Computed values

compound; system; theory; remark; back bonds broken per computational cell
GaN(0001), with three F for every four top Ga atoms, after replacing 3.8 N per nm² by 3 F each; 1.05 nm² cell; r2SCAN+rVV10; "a rebuilt layer, which a real surface needn't reach; the polar slab has an unscreened field"; 2